First-principles data

Q: What does r2SCAN meta-GGA give for 6H-SiC (under +1.5% shear between [11̄00] and [112̄0])?
A: The electron effective mass is 0.50 mₑ.
In experiments on unstrained SiC (6H, P63mc), the electron mass is 0.69 m_e.

Task: estimate the DFT-LDA result for MoCr₇ (I4/mmm) (under 6 GPa).
Answer: near-Fermi-level density of states (DOS, window half-width ≈ 0.2 eV) 0.727 states/eV per atom

Q: What does HSE06+D3 give for C₅H₉F₄Hg₂NO₂ (P1)?
A: The calculated density is 4.046 g/cm^3, the average nearest-neighbor distance is 1.334 Å, the cell length a is 6.370 Å, the lattice parameter b is 8.453 Å, the cell length c is 9.846 Å and the mean first-shell distance at the F site is 2.110 Å.

Q: What does GGA-PBEsol give for Ti₃NbCN₃ (Amm2)?
A: The bulk modulus K is 299 GPa.

Q: What does HSE06 hybrid DFT give for Ti₂Cd (P6₃/mmc)?
A: The near-Fermi-level density of states (DOS, window half-width ≈ 0.2 eV) is 0.357 states/eV per atom, the spin polarization near EF is 29.64 %, the shear modulus (VRH average) is 46.45 GPa, the E_VRH is 121.1 GPa, the C11 is 173.6 GPa and the C12 is 95.31 GPa.

Task: estimate the r2SCAN+D3(BJ) result for AuAgF6 (P312).
Answer: theoretical Eg^dir 0.672 eV

Task: estimate the GGA-PBEsol result for U₂OsC₂ (I4/mmm) (ε_biax = +1.2% in the (001) plane) (remark: doubtful).
Answer: spin polarization near EF 6.09 %

Task: estimate the SevenNet-0 (machine-learned potential) result for Ga₄PAsSb₂ (Amm2).
Answer: lowest ω_opt(Γ) (< 0 if imaginary) 46.75 cm-1

Task: estimate the r2SCAN-L result for PtAg2CuAl4 (P3m1).
Answer: formation energy -0.28 eV atom⁻¹

Task: estimate the PBEsol+D3(BJ) result for ZnSnO3 (R32) (remark: without LO-TO splitting).
Answer: highest phonon wavenumber at q = 0 (without LO–TO splitting) 643 cm-1

Task: estimate the DFT-LDA result for C₅H₅N₃Te (P1̄).
Answer: electron effective mass 1.39 mₑ

Task: estimate the GGA-PBEsol result for cubic ScPb2TaO6 (Fm-3m).
Answer: hole effective mass (harmonic mean over directions) 0.460 mₑ

Q: What does LAK give for TiW2Al5 (P4/mmm) (+0.5% uniaxial strain along [110])?
A: The theoretical Eg is 0.00 eV.

Task: estimate the GGA-PBEsol result for MgSnCl₆ (R3̄).
Answer: C13 20.23 GPa, C33 62.59 GPa, C44 23.92 GPa, polycrystalline longitudinal sound velocity 4.053 km s⁻¹, vt (polycrystal) 2.436 km s⁻¹ and ΘD (elastic) 280.9 K

Q: What does HSE06+D3 give for C₄H₁₆Cl₆N₂Pt (Immm) (under 2 GPa)?
A: The theoretical Eg is 3.56 eV.

Task: estimate the AM05 result for Ba₂HfOS₃ (Immm).
Answer: bulk modulus K 76 GPa

Task: estimate the WC result for MnP-type IrSi (+1.5% biaxial (001) strain at constant perpendicular cell length).
Answer: near-Fermi-level density of states (DOS, window half-width ≈ 0.2 eV) 0.485 states/eV per atom

Q: What does GGA-PBEsol give for AgH2OCl (Pmma) (+1% biaxial strain in the (001) plane)?
A: The electron effective mass is 0.36 mₑ.

Q: What does HSE06 hybrid DFT give for Ti₃AsO₂ (P3̄m1) (with the lattice vectors of Ti₃PO₂)?
A: The near-Fermi-level density of states (DOS, window half-width ≈ 0.2 eV) is 0.557 states/eV per atom.

Q: What does GGA-PBEsol give for Cd4SSe3 (Amm2)?
A: The theoretical Eg^dir is 0.527 eV.

Q: What does r2SCAN meta-GGA give for Sc₄AgGa₂In (R3̄m)?
A: The near-Fermi-level density of states (DOS, window half-width ≈ 0.2 eV) is 0.709 states/eV per atom.

Q: What does rVV10 give for C₁₄H₁₄N₄O₄ (P1̄)?
A: The theoretical Eg^dir is 1.659 eV.

Task: estimate the r2SCAN meta-GGA result for HfBi (P6₃/mmc).
Answer: calculated density 12.35 g/cm^3, average nearest-neighbor distance 2.952 Å, cell length a 4.232 Å, cell length c 13.43 Å and average distance from the Bi site to its 6 nearest neighbors 2.965 Å

Q: What does r2SCAN meta-GGA give for Sc₂InSe (R3̄m) ([112̄0] axis strained uniaxially by -1.5%)?
A: The volume is 22.4 A^3/atom.